Simulation summary

methylated a-SiO₂ (SiOCH model) with 2.8 Si-CH₃ and 1.4 OH per nm², reaction O-H* + SiH2(NEt2)2 → O-SiH2(NEt2)* + HNEt2 (SiH2(NEt2)2 = bis(diethylamino)silane) at a full inhibitor layer of (dimethylamino)trimethylsilane (bound by SiMe3(NMe2) + H* → SiC3H9* + C2H7N; 0.7 per nm²), 1.45 nm² cell, gas at 10 Pa by transition-state theory on rev-vdW-DF2//r²SCAN+rVV10 (remark: not checked against measurements; a higher saddle may lie on the way; an unconfirmed saddle; one patch of a glass that a learned potential made; the by-product is still bonded; the slab may have a lower form; with estimated vibrations) -> log10(r_net / s⁻¹) per site at 150 °C, competing reactions neglected -8.7, log10(r_net / s⁻¹) per site at 250 °C, competing reactions neglected -7.7, log10(r_net / s⁻¹) per site at 350 °C, competing reactions neglected -7.0
amorphous form of InGaZnO₄, O atom (bonded to 3 In and 1 Ga; 3.08 Å from the defect) at interstitial H (charge -1; as H on metal; nearest metals Zn at 1.7 Å, Ga at 1.9 Å, In at 3.0 Å, In at 3.3 Å and Zn at 3.4 Å) by HSE06 on r²SCAN geometries (remark: such values missed their lab check; a learned potential made the glass; usually not the lowest form at this charge; the sign means little, as η is near 1) -> ¹⁷O quadrupole coupling C_Q (eQV_zz/h) -2.77 MHz